We ran DFT-HSE06 on a neutral Cu interstitial (Cu_i) in ordered Mg0.125Zn0.875S0.125Se0.875 (Cm) (32 atoms per supercell, pure elements as reference) (remark: doubtful: it includes the strain energy of another functional's geometry) and found that its formation enthalpy is 3.0 eV.

When a neutral Au vacancy in AuCu2Sn3 (P63/mmc) (36-atom cell, from the pure elements) is calculated with PET-OMat-S (machine-learned potential), the formation enthalpy is 1.1 eV.

We ran DFT-r2SCAN on a neutral O self-interstitial (O_i) in barium iridium oxide BaIr2O6 (P-31m) (27 atoms per supercell, pure elements as reference) and found that its formation enthalpy is 0.9 eV.

We ran DFT-HSE06 on a neutral C vacancy (site 2 of 2) in V5Al2C3 (R-3m) (40-atom cell, from the pure elements) (remark: doubtful: it includes the strain energy of another functional's geometry) and found that its formation enthalpy is 1.6 eV.

We ran rVV10 on a neutral Zr vacancy (site 3 of 3) in HfZr3S4Se4 (P1) (24-atom cell, from the pure elements) (remark: doubtful: it relaxed to a cell whose proportions differ from the given one's by over 8%) and found that its formation enthalpy is 6.4 eV.

We ran DFT-r2SCAN on a neutral As vacancy (V_As) (site 3 of 5) in ordered Ga0.125Al0.875As (Amm2) (64 atoms per supercell, pure elements as reference) and found that its formation enthalpy is 4.7 eV.

We ran DFT-r2SCAN on a neutral Al vacancy (site 2 of 2) in GaAl3P2As2 (Amm2) (32-atom cell, from the pure elements) and found that its formation enthalpy is 5.0 eV.

When a neutral Ge vacancy (V_Ge) (site 5 of 7) in ordered Sn0.125Ge0.875 (Imm2) (32-atom simulation cell, Ge-rich chemical potentials) is calculated with DFT (LDA) (remark: doubtful: it includes the strain energy of another functional's geometry), the formation enthalpy is 2.2 eV.

We ran PET-OMat-S (machine-learned potential) on a neutral Al-on-Ru antisite in Ru2CoPtAl4 (Cmmm) (32-atom cell, from the pure elements) and found that its formation enthalpy is 1.1 eV.

When a neutral Sr vacancy (V_Sr) in barium strontium sulfide BaSr2S3 (P-3m1) (24 atoms per supercell, pure elements as reference) is calculated with DFT-PBEsol, the formation enthalpy is 7.6 eV.

We ran DFT-r2SCAN on a neutral Ni vacancy in BaNi2Si (P63/mmc) (32-atom cell, from the pure elements) and found that its formation enthalpy is 1.0 eV.

When a neutral Ti vacancy (Vac_Ti) in Ti2V2W3 intermetallic (R-3m) (28 atoms per supercell, pure elements as reference) is calculated with r²SCAN+rVV10, the formation enthalpy is 3.1 eV.

We ran DFT-HSE06 on a neutral Ta vacancy (Vac_Ta) (site 1 of 2) in hafnium tantalum vanadium carbide HfTa4VC4 (P2/m) (30 atoms per supercell, pure elements as reference) (remark: doubtful: it includes the strain energy of another functional's geometry) and found that its formation enthalpy is 6.1 eV.

We ran SevenNet-0 (machine-learned potential) on a neutral Sr vacancy (V_Sr) in Sr2ZnGa3Al4 intermetallic (P-4m2) (40 atoms per supercell, pure elements as reference) and found that its formation enthalpy is 2.1 eV.

When a neutral Te-on-W antisite (Te_W) (site 2 of 2) in W2CrSe4Te2 (P3m1) (36 atoms per supercell, pure elements as reference) is calculated with PET-OMat-S (machine-learned potential) (remark: doubtful: it includes the strain energy of another functional's geometry), the formation enthalpy is 5.2 eV.

We ran PBEsol+D3(BJ) on a neutral P self-interstitial (P_i) in Ba2P7Br (P2_1/m) (40 atoms per supercell, pure elements as reference) (remark: doubtful: it includes the strain energy of another functional's geometry) and found that its formation enthalpy is 1.2 eV.